Simulation summary

KRbLi2ZrTe4 (P2, monoclinic) was studied in B1WC (remark: doubtful: it includes the strain energy of another functional's geometry), where its mixing energy relative to Rb2Li2ZrTe4 and K2Li2ZrTe4 in the C222 structure equals 0.276 meV atom⁻¹.